r²SCAN predicts that Si substituting for Sn in Fe2TlSnO6 (R3) (1 in 4) (remark: doubtful: the cells may differ in a second way, such as a distortion that only some of them made, so their differences needn't come from the stated change) has a D(E) averaged from about 0.4 eV below to about 0.4 eV above E_F of 0.318 states/eV per atom, a spin polarization near the Fermi level of -33.23 % and a cell spin magnetic moment of 1.994 μ_B. GGA-PBEsol gives a neutral vacant La site in tetragonal La2Zn5Al3 (P-4m2, no. 115) (calculated in a cell of 40 atoms) a D(E) averaged from about 0.4 eV below to about 0.4 eV above E_F of 0.456 states/eV per atom. r2SCAN+rVV10+SOC predicts that a Ta atom occupying a Hf lattice site (next to 2 Se and 4 Te) in triclinic ordered HfS0.25SeTe0.75 (P1, no. 1) (substituted fraction x = 1/8) has a D(E) averaged from about 0.4 eV below to about 0.4 eV above E_F of 0.271 states/eV per atom. HSE predicts that an O atom occupying a C lattice site (next to 2 Cr, 1 Hf and 3 Ti) in triclinic HfTi2CrC4 (P-1, no. 2) (substituted fraction x = 1/16) has a D(E) averaged from about 0.4 eV below to about 0.4 eV above E_F of 0.174 states/eV per atom, a spin polarization near the Fermi level of 39.95 %, a cell spin magnetic moment of 8.3 μ_B and a maximum site-projected spin moment of 2.256 μ_B. HISS predicts that a neutral vacant Ru site (site 1 of 11) in orthorhombic Ru15Rh (Amm2, no. 38) (calculated in a cell of 48 atoms) has a D(E) averaged from about 0.4 eV below to about 0.4 eV above E_F of 0.650 states/eV per atom. r²SCAN gives orthorhombic Ge3C2 (Imm2, no. 44) a D(E) averaged from about 0.4 eV below to about 0.4 eV above E_F of 0.053 states/eV per atom. HSE gives a Ga atom occupying a Ni lattice site in tetragonal LaNiO2 (P4/mmm, no. 123) (substituted fraction x = 1/8) a D(E) averaged from about 0.4 eV below to about 0.4 eV above E_F of 0.048 states/eV per atom, a spin polarization near the Fermi level of -29.21 %, a cell spin magnetic moment of 1.27 μ_B and a maximum site-projected spin moment of 1.294 μ_B. BEEF-vdW gives a neutral vacant Ta site in cubic ordered Ta0.5Nb0.5W (Fm-3m, no. 225) (calculated in a cell of 32 atoms) a D(E) averaged from about 0.4 eV below to about 0.4 eV above E_F of 0.765 states/eV per atom. r²SCAN predicts that a neutral Se vacancy (next to 4 In) in SnGeIn4Se8 (R3m) (28-atom cell) has a D(E) averaged from about 0.4 eV below to about 0.4 eV above E_F of 0.121 states/eV per atom. r²SCAN predicts that tetragonal ordered RuGe0.25Si0.75 (P4/mmm, no. 123) has a D(E) averaged from about 0.4 eV below to about 0.4 eV above E_F of 0.141 states/eV per atom. GGA-PBEsol gives monoclinic Ca4FeNi2C5 (C2/m, no. 12) (remark: not the ground state) a D(E) averaged from about 0.4 eV below to about 0.4 eV above E_F of 0.451 states/eV per atom, a spin polarization near the Fermi level of -48.28 %, a G_H of 34.65 GPa, a polycrystalline Young's modulus (Hill) of 91.32 GPa, a maximum site-projected spin moment of 1.526 μ_B and a Poisson's ratio (Voigt–Reuss–Hill average) of 0.318. r²SCAN gives Cu substituting for Zn in ZrAgZn2 (P4/mmm) (1 in 16) a D(E) averaged from about 0.4 eV below to about 0.4 eV above E_F of 0.538 states/eV per atom. GGA-PBEsol gives La2Ir2O7 (Fd-3m) a D(E) averaged from about 0.4 eV below to about 0.4 eV above E_F of 0.402 states/eV per atom. SG4 gives a neutral native Fe interstitial in orthorhombic Ti3Fe (Cmcm, no. 63) (calculated in a cell of 24 atoms) a D(E) averaged from about 0.4 eV below to about 0.4 eV above E_F of 1.148 states/eV per atom. r2SCAN+rVV10 gives trigonal Y2Rh3PdIn2 (P3m1, no. 156) a D(E) averaged from about 0.4 eV below to about 0.4 eV above E_F of 0.574 states/eV per atom. r2SCAN-L predicts that a Cu atom occupying a Pt lattice site in A15 V3Pt (Pm-3n, no. 223) (substituted fraction x = 1/8) has a D(E) averaged from about 0.4 eV below to about 0.4 eV above E_F of 1.222 states/eV per atom. r²SCAN predicts that a neutral native Mn interstitial in orthorhombic MnAu14Ge (Amm2, no. 38) (calculated in a cell of 32 atoms) has a D(E) averaged from about 0.4 eV below to about 0.4 eV above E_F of 0.314 states/eV per atom, a spin polarization near the Fermi level of -5.18 %, a cell spin magnetic moment of 12.83 μ_B and a maximum site-projected spin moment of 4.297 μ_B. r2SCAN+SOC gives a Bi atom occupying a Mo lattice site (site 1 of 3) in triclinic Mo3VS3Te5 (P1, no. 1) (substituted fraction x = 1/6) a D(E) averaged from about 0.4 eV below to about 0.4 eV above E_F of 0.472 states/eV per atom. r²SCAN predicts that Al substituting for Mg (next to 3 In, 3 Ir, 4 Mg and 1 Ni) in Mg4IrNiIn2 (P-6m2) (25% Al) has a D(E) averaged from about 0.4 eV below to about 0.4 eV above E_F of 0.371 states/eV per atom. LDA gives orthorhombic SrCa2As2P (Amm2, no. 38) a D(E) averaged from about 0.4 eV below to about 0.4 eV above E_F of 0.087 states/eV per atom. HSEsol predicts that tetragonal Ti2NiPtAl10 (I4/mmm, no. 139) has a D(E) averaged from about 0.4 eV below to about 0.4 eV above E_F of 0.365 states/eV per atom and a ΔH_mix relative to TiNiAl5 (P4/mmm) and TiPtAl5 (P4/mmm) of 2.683 meV per atom. vdW-DF-C09 predicts that a P atom occupying a Bi lattice site in tetragonal Pd5ZnBi (P4/mmm, no. 123) (substituted fraction x = 1/4) has a D(E) averaged from about 0.4 eV below to about 0.4 eV above E_F of 0.520 states/eV per atom. GGA-PBEsol gives a Cu atom occupying an Ir lattice site in hexagonal Mo2Ir3Rh3 (P-6m2, no. 187) (substituted fraction x = 1/9) a D(E) averaged from about 0.4 eV below to about 0.4 eV above E_F of 0.749 states/eV per atom. r2SCAN+SOC gives a Zr atom occupying a Ta lattice site in tetragonal Ta4Mo5 (I4/mmm, no. 139) (substituted fraction x = 1/12) a D(E) averaged from about 0.4 eV below to about 0.4 eV above E_F of 0.681 states/eV per atom.